DFT results

## aqueous Zr–N bond cleavage by H2O in Zr(OH)₃-NHZr(OH)₃ (oxidized Zr nitride surface cluster), microsolvated by 3 additional waters, hydrolysis in pure water
B3LYP-D4/C-PCM results
remark: this method missed its lab check; rough, as its top isn't a saddle; the metal has fewer neighbors than in many solids, so may react far more easily than its film; the metal may hold too few waters; ωB97M-V's barriers on metals are below measured ones; forms with a further bridge, which can be much lower, were left out
Gibbs free energy rise ΔG (25 °C, between the two barrier-defining points of ωB97M-V): 49.4 kJ/mol

## aqueous cleavage of the Si-O bond of Si(OH)3-OSO2OH (a cluster model of SiO2 in sulfuric acid) by water (helped by NH3), 3 extra explicit H2O, [etchant] = 1 M, associative pathway
B3LYP-D4/C-PCM results
remark: this method missed its lab check
Gibbs free energy rise ΔG (25 °C, between the two barrier-defining points of ωB97M-V): 48.2 kJ/mol